DFT results

With r2SCAN ΔSCF, we obtain for a carbon–tungsten defect pair (CO–WHf) in monoclinic hafnium(IV) oxide in P2$_1$/c (charge +2, on the O site with 3 Hf at 2.04 to 2.14 Å, atom: W with 1 C at 1.88 Å and 6 O at 1.99 to 2.14 Å, part of the defect) (remark: such values missed their lab check, which had only other elements) a W 4f core-level shift with respect to W_Hf in the +2 charge state of -2.08 eV, a W 4f initial-state CLS vs. W_Hf (q = +2) of -2.04 eV and a final-state contribution to the W 4f core-level shift relative to W on the Hf site in charge state +2 of -0.04 eV.